Simulation summary

1. LiCuMnO₄ [Imma, orthorhombic]: r²SCAN+U shifted to the HSE06 gap refractive index at 589 nm (along a) 2.75, refractive index at 589 nm (along b) 2.78, refractive index at 589 nm (along c) 2.78
2. gamma-Er₂Si₂O₇: r²SCAN shifted to the HSE06 gap refractive index at 589 nm (at 10° from a) 1.70, refractive index at 589 nm (nearly perpendicular to the ab plane) 1.74, refractive index at 589 nm (along b) 1.75
3. PdGeSe3 [C2/m]: r²SCAN+rVV10 shifted to the HSE06 gap refractive index at 589 nm (at 4° from a) 3.20, refractive index at 589 nm (along b) 3.95, refractive index at 589 nm (nearly perpendicular to the ab plane) 4.06
4. Mn₂OCl₂ [Fddd, orthorhombic]: r²SCAN+U shifted to the HSE06 gap refractive index at 589 nm (along a) 1.96, refractive index at 589 nm (along b) 1.98, refractive index at 589 nm (along c) 1.96
5. K₂IrBr₄F₂ [C2/m, monoclinic]: r²SCAN+rVV10 shifted to the HSE06 gap refractive index at 589 nm (at 9° from c) 1.87, refractive index at 589 nm (along b) 2.01, refractive index at 589 nm (nearly perpendicular to the bc plane) 4.23
6. Ba₃Bi₂O [Pbam, orthorhombic]: r²SCAN shifted to the HSE06 gap with spin–orbit coupling refractive index at 589 nm (along a) 2.85, refractive index at 589 nm (along b) 2.95, refractive index at 589 nm (along c) 3.24
7. Tl₂HgSiS₄ [I-42m, tetragonal]: r²SCAN+rVV10 shifted to the HSE06 gap refractive index at 589 nm (across c) 3.01, refractive index at 589 nm (along c) 3.22
8. K₂CaPu₃O₁₂ [C2/m, monoclinic]: r²SCAN shifted to the HSE06 gap refractive index at 589 nm (at 28° from c) 2.12, refractive index at 589 nm (along b) 2.30, refractive index at 589 nm (at 57° from a) 2.33
9. Na₄Sr₃P₄ [Immm, orthorhombic]: r²SCAN shifted to the HSE06 gap refractive index at 589 nm (along a) 2.87, refractive index at 589 nm (along b) 3.06, refractive index at 589 nm (along c) 2.90
10. KGd₂CuSe₄ [Cmcm, orthorhombic]: r²SCAN+rVV10 shifted to the HSE06 gap refractive index at 589 nm (along a) 2.81, refractive index at 589 nm (along b) 2.74, refractive index at 589 nm (along c) 2.86
11. Na2LaYO4 [P2/m]: r²SCAN shifted to the HSE06 gap refractive index at 589 nm (perpendicular to the bc plane) 1.79, refractive index at 589 nm (along b) 1.90, refractive index at 589 nm (along c) 1.90
12. K₄SiSe₄ [P4₂/nmc, tetragonal]: r²SCAN+rVV10 shifted to the HSE06 gap refractive index at 589 nm (across c) 2.05, refractive index at 589 nm (along c) 2.03
13. SrTm₂S₄ [Pnma, orthorhombic]: r²SCAN shifted to the HSE06 gap refractive index at 589 nm (along a) 2.40, refractive index at 589 nm (along b) 2.46, refractive index at 589 nm (along c) 2.45
14. K₂TeClF₅ [P2₁/c, monoclinic]: r²SCAN shifted to the HSE06 gap refractive index at 589 nm (perpendicular to the bc plane) 1.52, refractive index at 589 nm (along b) 1.57, refractive index at 589 nm (along c) 1.60
15. CsAg₂NbCl₈ [P-1, triclinic]: r²SCAN+rVV10 shifted to the HSE06 gap refractive index at 589 nm (at 39° from b) 1.88, refractive index at 589 nm (at 51° from b) 2.08, refractive index at 589 nm (at 24° from a) 2.50
16. Rb₂BiCo₃F₁₂ [C2/m, monoclinic]: r²SCAN+U shifted to the HSE06 gap refractive index at 589 nm (at 19° from a) 1.56, refractive index at 589 nm (along b) 1.76, refractive index at 589 nm (at 53° from c) 1.79
17. MgThUO₆ [P-31c, trigonal]: r²SCAN shifted to the HSE06 gap refractive index at 589 nm (across c) 2.08, refractive index at 589 nm (along c) 2.04
18. CuMg₂IrO₆ [P1, triclinic]: r²SCAN shifted to the HSE06 gap refractive index at 589 nm (nearly perpendicular to the ac plane) 3.08, refractive index at 589 nm (at 12° from a) 3.60, refractive index at 589 nm (at 12° from c) 4.25
19. Ti₃TeO₈ [P1, triclinic]: r²SCAN shifted to the HSE06 gap refractive index at 589 nm (at 45° from b) 1.82, refractive index at 589 nm (at 42° from c) 1.88, refractive index at 589 nm (at 48° from a) 2.01
20. La₂CoInO₆ [P2₁/c, monoclinic]: r²SCAN+U shifted to the HSE06 gap refractive index at 589 nm (perpendicular to the ab plane) 2.23, refractive index at 589 nm (along b) 2.24, refractive index at 589 nm (along a) 2.26
21. SrB₂Se₄ [Cc, monoclinic]: r²SCAN shifted to the HSE06 gap refractive index at 589 nm (at 46° from a) 2.39, refractive index at 589 nm (along b) 2.48, refractive index at 589 nm (at 26° from c) 2.52
22. MoO₂F₂ [Pmc2₁, orthorhombic]: r²SCAN+rVV10 shifted to the HSE06 gap refractive index at 589 nm (along a) 1.63, refractive index at 589 nm (along b) 1.84, refractive index at 589 nm (along c) 1.84
23. RbSb₂(PO₄)(SO₄)₂ [P-1, triclinic]: r²SCAN shifted to the HSE06 gap refractive index at 589 nm (at 21° from b) 1.72, refractive index at 589 nm (at 19° from a) 1.80, refractive index at 589 nm (at 21° from c) 1.80
24. Sr₄PtZr₃O₁₂ [P-1, triclinic]: r²SCAN shifted to the HSE06 gap refractive index at 589 nm (at 30° from b) 2.11, refractive index at 589 nm (at 22° from a) 2.12, refractive index at 589 nm (at 37° from c) 2.12
25. Ge₂SiF₈ [C2/m, monoclinic]: r²SCAN+rVV10 shifted to the HSE06 gap refractive index at 589 nm (at 20° from c) 1.54, refractive index at 589 nm (at 13° from a) 1.58, refractive index at 589 nm (along b) 1.59
26. Cs₂Ag₂TiTe₄ [C222, orthorhombic]: r²SCAN+rVV10 shifted to the HSE06 gap refractive index at 589 nm (along a) 3.14, refractive index at 589 nm (along b) 3.01, refractive index at 589 nm (along c) 3.00
27. C₈H₈EuNO₉ [P-1, triclinic]: r²SCAN+rVV10 shifted to the HSE06 gap refractive index at 589 nm (at 23° from a) 1.59, refractive index at 589 nm (at 25° from b) 1.79, refractive index at 589 nm (at 17° from c) 1.94
28. TlAlGeS₃ [P2₁/m, monoclinic]: r²SCAN shifted to the HSE06 gap refractive index at 589 nm (nearly perpendicular to the ab plane) 2.76, refractive index at 589 nm (at 9° from a) 3.58, refractive index at 589 nm (along b) 3.69
29. W₂OF₈ [P1, triclinic]: r²SCAN+U+rVV10 shifted to the HSE06 gap refractive index at 589 nm (at 33° from b) 1.71, refractive index at 589 nm (at 35° from a) 1.81, refractive index at 589 nm (at 21° from c) 2.39
30. KPbScBr₆ [P-31c, trigonal]: r²SCAN shifted to the HSE06 gap with spin–orbit coupling refractive index at 589 nm (across c) 2.03, refractive index at 589 nm (along c) 1.93
31. PoSeS [P2₁/m, monoclinic]: r²SCAN+rVV10 shifted to the HSE06 gap refractive index at 589 nm (along a) 4.55, refractive index at 589 nm (along c) 5.84, refractive index at 589 nm (along b) 5.98
32. BiCrO₄F [C2/m, monoclinic]: r²SCAN shifted to the HSE06 gap refractive index at 589 nm (along b) 2.23, refractive index at 589 nm (at 29° from a) 2.23, refractive index at 589 nm (at 12° from c) 2.30